## copper(II) orthovanadate (P-1)
HSE results
calculated minimum vertical gap between the valence and conduction bands: 3.48 eV
density: 4.21 g/cm³
E_compound − E_competing phases: 6 meV per atom
measured: density 4.5 g/cm³ (mcbirneyite, calculated from X-ray cell)

## Ga2SrAs2 (P2/m)
HSE results
calculated minimum vertical gap between the valence and conduction bands: 0.83 eV
calculated E_g (with SOC): 0.82 eV

## CCPS (P21/c)
HSE results
calculated minimum vertical gap between the valence and conduction bands: 2.32 eV

## gallium antimonate (Cmmm)
GGA-PBEsol results
calculated minimum vertical gap between the valence and conduction bands: 1.04 eV

## Ta3BiO9 (P21/m)
HSE results
calculated minimum vertical gap between the valence and conduction bands: 4.27 eV
calculated E_g (with SOC): 4.07 eV
density: 8.82 g/cm³
E_compound − E_competing phases: 12 meV per atom

## aluminium tantalate (C2/m)
HSE results
calculated minimum vertical gap between the valence and conduction bands: 6.08 eV
calculated E_g (with SOC): 5.75 eV

## PbMgB2O6 (R-3)
HSE results
calculated minimum vertical gap between the valence and conduction bands: 3.92 eV

## WGa4Mg3Ag8F28 (P1)
HSEsol results
calculated minimum vertical gap between the valence and conduction bands: 1.16 eV
density: 5.65 g/cm³
E_compound − E_competing phases: 132 meV per atom

## AgBC4N4 (P-43m)
HSE results
calculated minimum vertical gap between the valence and conduction bands: 6.21 eV
calculated E_g (with SOC): 5.96 eV
density: 1.91 g/cm³
E_compound − E_competing phases: 583 meV per atom
measured: density 1.964 g/cm³ (cubic, X-ray density)

## Zn2AlO2N (Pca21)
HSE results
calculated minimum vertical gap between the valence and conduction bands: 3.07 eV

## Cu2TeCl2 (P-1)
HSE results
calculated minimum vertical gap between the valence and conduction bands: 0.55 eV
calculated E_g (with SOC): 0.47 eV

## AlIn2N3 (Cmc21)
HSE results
calculated minimum vertical gap between the valence and conduction bands: 2.10 eV
density: 6.12 g/cm³
E_compound − E_competing phases: 63 meV per atom